vacant O site near the interface of SiO2 on the (001) surface of Si0.5Ge0.5 strained to Si, within a-SiO2, 4.2 Å beyond interface 1, first shell of 2 Si by HISS (remark: one site in one model; shallow levels aren't counted) → stable charge across the gap of Si0.5Ge0.5 0.00 e